Task: estimate the vdW-DF-C09 result for Al₆NiRh₃ (Amm2) (at a pressure of 8 GPa).
Answer: DOS near EF (about ±0.2 eV) 0.429 states/eV per atom

Q: What does r2SCAN+rVV10 give for MnCaBaO₄ (I4mm) ([001] axis strained uniaxially by +1%)?
A: The largest atomic spin magnetic moment is 2.547 Bohr magnetons.